DFT results

Task: estimate the transition-state theory on ωB97M-V//r²SCAN+rVV10 result for the reaction O-H* + AlMe2(OiPr) → O-AlMe2* + iPrOH (AlMe2(OiPr) = isopropoxodimethylaluminium) at a full inhibitor layer of aniline (bound by aniline + OH* → C6H6N* + H2O; 4.5 per nm²) on amorphous Al2O3 with 7.2 OH per nm² (1.11 nm² cell, gas at 10 Pa) (remark: not checked against measurements; a higher saddle may lie on the way; one patch of a glass that a learned potential made; the slab has a lower form; with estimated vibrations).
Answer: log10 of the net turnover frequency in s⁻¹ at 150 °C, neglecting competing reactions -26.2, log10 of the net turnover frequency in s⁻¹ at 250 °C, neglecting competing reactions -21.7 and log10 of the net turnover frequency in s⁻¹ at 350 °C, neglecting competing reactions -18.6

Task: estimate the transition-state theory on ωB97M-V//r²SCAN+rVV10 result for the reaction O-H* + Ru(tmm)(CO)3 → O-Ru(CO)3(tmm·H)* (Ru(tmm)(CO)3 = tricarbonyl(trimethylenemethane)ruthenium) at a full inhibitor layer of acetic acid (bound by AcOH + OH* → C2H3O2* + H2O; 3.9 per nm²), less one molecule per cell, on non-crystalline Ta<sub>2</sub>O<sub>5</sub> with 4.7 surface OH groups per square nanometer (lateral cell area 1.27 nm², under 10 Pa of gas) (remark: not checked against measurements; one patch of a glass that a learned potential made; the product can fall back, so it assumes a further step that takes 1 s; the slab has a lower form; with estimated vibrations).
Answer: log10 of the net turnover frequency in s⁻¹ at 150 °C, neglecting competing reactions -4.7, log10 of the net turnover frequency in s⁻¹ at 250 °C, neglecting competing reactions -6.4 and log10 of the net turnover frequency in s⁻¹ at 350 °C, neglecting competing reactions -7.7

Q: What does transition-state theory on rev-vdW-DF2//r²SCAN+rVV10 give for the reaction MoF6 → MoF5* + F* at a full inhibitor layer of pyridine (bound by pyridine → C5H4N* + ½ H2; 4.5 per nm²) on TiN (100), bare (lateral cell area 1.78 nm², under 10 Pa of gas) (remark: not checked against measurements; each molecule is taken to wait as the bound ion; from a constrained structure, not a true saddle; its electronic state is in doubt; the adsorbed precursor is ionized, so this holds only at about one per cell; the product can fall back, so it assumes a further step that takes 1 s; the top may be a constrained point on the way into the layer; with estimated vibrations)?
A: The log10 of the net turnover frequency in s⁻¹ at 250 °C, neglecting competing reactions is -4.9, the log10 of the net turnover frequency in s⁻¹ at 400 °C, neglecting competing reactions is -4.1 and the log10 of the net turnover frequency in s⁻¹ at 550 °C, neglecting competing reactions is -4.3.

Q: What does transition-state theory on HSE06-D3(BJ)//r²SCAN+rVV10 give for the reaction O-H* + Mo(C6H6)2 → O-Mo(C6H6)(C6H6·H)* on Cu2O(100) with 5.6 bridging OH per nm² (a model of copper's native oxide) (1.43 nm² cell, gas at 10 Pa) (remark: r2SCAN+rVV10 missed its lab check on sticking probabilities; a lower path may exist; a structure isn't fully relaxed; the product can fall back, so it assumes a further step that takes 1 s; with estimated vibrations)?
A: The log10 of the net turnover frequency in s⁻¹ at 150 °C, neglecting competing reactions is -14.5, the log10 of the net turnover frequency in s⁻¹ at 250 °C, neglecting competing reactions is -14.0, the log10 of the net turnover frequency in s⁻¹ at 350 °C, neglecting competing reactions is -13.7 and the log10 of the net turnover frequency in s⁻¹ at 450 °C, neglecting competing reactions is -13.5.

Task: estimate the transition-state theory on rev-vdW-DF2//r²SCAN+rVV10 result for the reaction O-H* + MoCl5 → O-MoCl4* + HCl at a full inhibitor layer of butylphosphonic acid (bound by BuPO3H2 + OH* → PC4H10O3* + H2O; 3.3 per nm²), less one molecule per cell, on non-crystalline HfO<sub>2</sub> with 6.7 surface OH groups per square nanometer (lateral cell area 1.19 nm², under 10 Pa of gas) (remark: not checked against measurements; a product has no bond to the surface, and might desorb; from a constrained structure, not a true saddle; one patch of a glass that a learned potential made; the separated products may be too high; with estimated vibrations).
Answer: log10 of the net turnover frequency in s⁻¹ at 250 °C, neglecting competing reactions 3.7, log10 of the net turnover frequency in s⁻¹ at 400 °C, neglecting competing reactions 2.5 and log10 of the net turnover frequency in s⁻¹ at 550 °C, neglecting competing reactions 1.7

Task: estimate the transition-state theory on r²SCAN+rVV10 result for the reaction Ti(NMe2)4 → C8H23N4Ti* + H* (by C-H scission; Ti(NMe2)4 = tetrakis(dimethylamido)titanium) at a full inhibitor layer of aniline (bound by aniline → C6H6N* + ½ H2; 1.9 per nm²), less one molecule per cell, on pristine Ru(0001) (lateral cell area 1.57 nm², under 10 Pa of gas) (remark: not checked against measurements; with estimated vibrations).
Answer: log10 of the net turnover frequency in s⁻¹ at 150 °C, neglecting competing reactions 4.2, log10 of the net turnover frequency in s⁻¹ at 250 °C, neglecting competing reactions 4.2 and log10 of the net turnover frequency in s⁻¹ at 350 °C, neglecting competing reactions 4.1

Q: What does transition-state theory on r²SCAN+rVV10 give for the reaction [C8H20NSi]* + HfCl4 → Cl* + [C8H20NSi]HfCl3* at a full inhibitor layer of butyl(dimethylamino)dimethylsilane (bound by SiMe2(nBu)(NMe2) → SiC8H20N* + ½ H2; 1.3 per nm²) on pristine Cu(111) (lateral cell area 1.48 nm², under 10 Pa of gas) (remark: not checked against measurements; the product can fall back, so it assumes a further step that takes 1 s; with estimated vibrations)?
A: The log10 of the net turnover frequency in s⁻¹ at 150 °C, neglecting competing reactions is -16.4, the log10 of the net turnover frequency in s⁻¹ at 250 °C, neglecting competing reactions is -15.5 and the log10 of the net turnover frequency in s⁻¹ at 350 °C, neglecting competing reactions is -15.0.

Task: estimate the transition-state theory on rev-vdW-DF2//r²SCAN+rVV10 result for the reaction MoCl5 → MoCl4* + Cl* at a full inhibitor layer of acetylacetone (enol) (bound by Hacac → C5H7O2* + ½ H2; 2.7 per nm²) on pristine W(110) (lateral cell area 1.48 nm², under 10 Pa of gas) (remark: not checked against measurements; an unconfirmed saddle; other bonds change too; the inhibitors move aside, over an unknown barrier; the product can fall back, so it assumes a further step that takes 1 s; with estimated vibrations).
Answer: log10 of the net turnover frequency in s⁻¹ at 250 °C, neglecting competing reactions -2.5, log10 of the net turnover frequency in s⁻¹ at 400 °C, neglecting competing reactions -5.0 and log10 of the net turnover frequency in s⁻¹ at 550 °C, neglecting competing reactions -6.6